Computed values

Crystal & Symmetry & System & Functional & Result \\
\hline
Mg2Y2Rh4SnSi3 & C2/m & P-1 order with 46% unlike pairs & MACE-MPA-0 (machine-learned potential) & Voigt–Reuss–Hill shear modulus 53.94 GPa; E$_{Hill}$ 137.7 GPa; highest Γ-point phonon frequency of the simulation cell 357.5 1/cm; energy relative to the ordered Cm structure -6.552 meV per atom; polycrystalline Poisson's ratio ν (Hill average) 0.276; polycrystalline P-wave velocity 5.162 km/s \\
La6HfNbBi10 & P-31m & - & PET-OMAD-S (machine-learned potential) & Voigt–Reuss–Hill shear modulus 23.11 GPa; E$_{Hill}$ 60.52 GPa; elastic stiffness c11 82.24 GPa; elastic stiffness c12 41.51 GPa; elastic stiffness c13 32.32 GPa; elastic stiffness c33 99.60 GPa \\
LaPdAs & I4$_{1}$md & - & MACE-MPA-0 (machine-learned potential) & Voigt–Reuss–Hill shear modulus 28.50 GPa; E$_{Hill}$ 76.90 GPa; elastic stiffness c11 118.0 GPa; elastic stiffness c12 58.60 GPa; elastic stiffness c13 66.04 GPa; elastic stiffness c33 157.0 GPa \\
RhLi$_{7}$ & Fm$\bar{3}$m & - & MACE-MPA-0 (machine-learned potential) & Voigt–Reuss–Hill shear modulus 9.55 GPa; E$_{Hill}$ 25.69 GPa; elastic stiffness c11 30.99 GPa; elastic stiffness c12 25.93 GPa; elastic stiffness c44 21.21 GPa; polycrystalline Poisson's ratio ν (Hill average) 0.345 \\
B$_{4}$P$_{3}$Bi & I$\bar{4}$2m & - & PET-OMAD-S (machine-learned potential) & Voigt–Reuss–Hill shear modulus 106.4 GPa; E$_{Hill}$ 254.8 GPa; elastic stiffness c11 251.7 GPa; elastic stiffness c12 79.33 GPa; elastic stiffness c13 86.89 GPa; elastic stiffness c33 252.0 GPa \\
GaSc$_{3}$N$_{3}$As & P3m1 & - & PET-MAD-S 1.6 (machine-learned potential) & Voigt–Reuss–Hill shear modulus 8.88 GPa; E$_{Hill}$ 25.93 GPa; elastic stiffness c11 139.6 GPa; elastic stiffness c12 81.78 GPa; elastic stiffness c13 97.62 GPa; elastic stiffness c33 153.2 GPa \\
Y$_{2}$RuZnC & P4/mmm & - & PET-OMat-S (machine-learned potential) & Voigt–Reuss–Hill shear modulus 56.99 GPa; E$_{Hill}$ 144.9 GPa; elastic stiffness c11 202.7 GPa; elastic stiffness c12 24.74 GPa; elastic stiffness c13 45.57 GPa; elastic stiffness c33 353.2 GPa \\
Tl$_{2}$Al$_{2}$Se$_{3}$Te & Pm & - & SevenNet-l3i5+D3(BJ) (machine-learned potential) & Voigt–Reuss–Hill shear modulus 10.41 GPa; E$_{Hill}$ 27.02 GPa; polycrystalline Poisson's ratio ν (Hill average) 0.298 \\
NbW$_{3}$Co$_{8}$ & P$\bar{4}$m2 & - & SevenNet-l3i5 (machine-learned potential) & Voigt–Reuss–Hill shear modulus 82.18 GPa; E$_{Hill}$ 224.6 GPa; elastic stiffness c11 447.2 GPa; elastic stiffness c12 175.2 GPa; elastic stiffness c13 218.7 GPa; elastic stiffness c33 398.7 GPa \\
Ag2LiSbTe4 & I-42m & - & MACE-MPA-0 (machine-learned potential) & Voigt–Reuss–Hill shear modulus 7.24 GPa; E$_{Hill}$ 19.88 GPa; elastic stiffness c11 31.31 GPa; elastic stiffness c12 22.81 GPa; elastic stiffness c13 23.78 GPa; elastic stiffness c33 33.06 GPa \\
Ta$_{5}$Ga$_{2}$C$_{3}$ & R$\bar{3}$m & - & PET-OMat-S (machine-learned potential) & Voigt–Reuss–Hill shear modulus 114.6 GPa; E$_{Hill}$ 289.8 GPa; elastic stiffness c11 341.0 GPa; elastic stiffness c12 116.0 GPa; elastic stiffness c13 154.6 GPa; elastic stiffness c33 314.7 GPa \\
BaMoV$_{2}$O$_{8}$ & P$\bar{3}$m1 & - & CHGNet 0.3.0 (machine-learned potential) & Voigt–Reuss–Hill shear modulus 10.13 GPa; E$_{Hill}$ 28.24 GPa; elastic stiffness c11 69.86 GPa; elastic stiffness c12 51.04 GPa; elastic stiffness c13 28.77 GPa; elastic stiffness c33 54.52 GPa \\
La$_{4}$BiTe$_{3}$ & Cmmm & - & PET-MAD-S 1.6 (machine-learned potential) & Voigt–Reuss–Hill shear modulus 17.10 GPa; E$_{Hill}$ 46.33 GPa; polycrystalline Poisson's ratio ν (Hill average) 0.355; polycrystalline P-wave velocity 3.315 km/s; transverse sound velocity v$_{t}$ of the polycrystalline aggregate 1.573 km/s; Debye temperature (elastic) 161.9 K \\
Zr$_{2}$PdCu & P4/mmm & - & PET-OMAD-S (machine-learned potential) & Voigt–Reuss–Hill shear modulus 18.32 GPa; E$_{Hill}$ 52.44 GPa; elastic stiffness c11 135.8 GPa; elastic stiffness c12 131.5 GPa; elastic stiffness c13 121.8 GPa; elastic stiffness c33 129.2 GPa \\
CdLaAu2Zn2 & C2/m & on the lattice of MgLaAu2Zn2 & SevenNet-l3i5 (machine-learned potential) & Voigt–Reuss–Hill shear modulus 11.14 GPa; E$_{Hill}$ 31.88 GPa; polycrystalline Poisson's ratio ν (Hill average) 0.431; polycrystalline P-wave velocity 3.005 km/s; transverse sound velocity v$_{t}$ of the polycrystalline aggregate 1.046 km/s; Debye temperature (elastic) 128.1 K \\
MoAg$_{2}$ & Immm & - & SevenNet-0 (machine-learned potential) & Voigt–Reuss–Hill shear modulus 23.07 GPa; E$_{Hill}$ 65.47 GPa; polycrystalline Poisson's ratio ν (Hill average) 0.419; polycrystalline P-wave velocity 4.005 km/s; transverse sound velocity v$_{t}$ of the polycrystalline aggregate 1.497 km/s; Debye temperature (elastic) 197.7 K \\